Formula	Method	Remark	Result
single Ta atom on unsupported pristine trigonal-prismatic (1H) monolayer MoS₂ at 4% equibiaxial tensile strain	HSE06+rVV10 on r²SCAN+rVV10 geometries	the same calculation in r2SCAN+rVV10 missed its lab check; the highest hop lies on one face, not in the crossing	ETS (through-sheet penetration, free atom = 0) -2.74 eV
lone yttrium atom on a free-standing one-layer 1T-HfSe₂ membrane with two Se vacancies, one in each face and as near each other as possible	rev-vdW-DF2 on r²SCAN+rVV10 geometries	the same calculation in r2SCAN+rVV10 missed its lab check; may not be converged; the empty opening is metastable	ETS (through-sheet penetration, free atom = 0) -3.37 eV; energy relative to an adatom on the pristine sheet at the transition state for passing through 0.98 eV